formula & symmetry & case & experiment & functional & result \\
\hline
orthorhombic C1 Hf3 Sn1 & Cmcm, orthorhombic & - & - & PBEsol & shear modulus 83 GPa; E 210 GPa \\
trigonal S1 Sb2 Sn2 Te4 & P-3m1, trigonal & - & - & r2SCAN+rVV10 & E_form -0.20 eV per atom \\
cubic Bi1 Pd1 S1 & P2_13, cubic & - & - & r²SCAN & volume 21.3 Å³/atom \\
BeGa2SiN4 & I-42m & (102) surface & - & r²SCAN & surface energy σ 2.29 J/m² \\
Zr31TcN32 & Pm-3m & - & - & PBEsol & bulk modulus 272 GPa \\
Ag2NiAlF7 & Imma & - & saturation moment per atom 0.00755 μB (spontaneous moment, extrapolated to 0 K, magnetisation) & r2SCAN+U & magnetic moment per atom 0.00 μ_B/atom \\
rhombohedral Fe3 Mn1 Si4 & R3, rhombohedral & B_i & - & r²SCAN & binding energy (BE) of one additional B atom -1.43 eV; ΔV_rel(B_i) 6.1 Å^3; change in total magnetic moment of the cell on adding one B atom -2.9 μ_B \\
monoclinic Ga2 O7 Si2 & C2/m, monoclinic & - & - & r²SCAN & magnetic moment per atom 0.00 μ_B/atom \\
Hf3SiN2 & P63/mmc & (10-12) surface & - & PBEsol & work function φ 3.73 eV \\
monoclinic As8 B15 Ga1 P8 & C2, monoclinic & - & - & r2SCANh & calculated band gap including spin-orbit coupling 1.58 eV; ρ 4.29 g cm⁻³; decomposition energy (negative if stable) 78 meV atom⁻¹ \\
Sr4Zn3Ga & Pmm2 & - & - & r²SCAN & bulk modulus 28 GPa \\
SrCaLaBiO6 & Pc & - & - & r²SCAN & shear modulus 57 GPa; E 147 GPa \\
Sc8RuV7O32 & C2 & - & - & r²SCAN & ρ 4.41 g cm⁻³; decomposition energy (negative if stable) 42 meV atom⁻¹; crystal binding energy relative to isolated atoms 6.36 eV per atom \\
orthorhombic Au2 In2 Sr1 (302) surface & Pnma, orthorhombic & - & - & r²SCAN & work function φ 3.75 eV \\
hexagonal C2 Cr1 Ti1 & P6_3/mmc, hexagonal & - & - & PBEsol & bulk modulus 315 GPa \\
triclinic Cu13 Si2 (11-2) surface & P-1, triclinic & - & - & r²SCAN & work function φ 4.91 eV \\